DFT results

Within r2SCAN+rVV10, an unsupported (100) nanosheet comprising 8 cationic layers of t-Hf0.5Zr0.5O2 (P42/nmc) (orientation given in the axes of a 3.6 × 3.6 × 5.2 Å cell, Hf planes alternating with Zr planes, 1 NH3 per surface, in-plane cell area 37 Å²) (remark: not checked against measurements; it may have no barrier to the lower form; sensitive to the arrangement of H; only metastable; the k-mesh can miss a band edge) is found to have an electron affinity (EA) based on the bulk conduction band edge, averaged over the top and bottom surfaces of 1.52 eV.
Within one-shot HSE06 on r2SCAN+rVV10 orbitals and geometries, a free-standing (011) film of 8 cation layers cut from polar orthorhombic (Pca21) HfO2 (polar axis c, with 1 × (3 O replaced by 2 N) on each face per 37 Å² cell) (remark: not checked against measurements; the k-mesh can miss a band edge) is found to have an EA of the positively polarized surface of 1.76 eV and an electron affinity E_vac − E_C on the side with negative bound polarization charge of 2.45 eV.
Within r2SCAN+rVV10, an unsupported 4-cation-layer slab model of the brookite TiO2 (111) surface (Miller indices referred to a 9.2 × 5.4 × 5.1 Å cell, 4 H2O adsorbed per 74 Å² surface cell on each side) (remark: not checked against measurements; sensitive to the arrangement of H; the k-mesh can miss a band edge) is found to have an electron affinity (EA) based on the bulk conduction band edge, averaged over the top and bottom surfaces of 3.96 eV.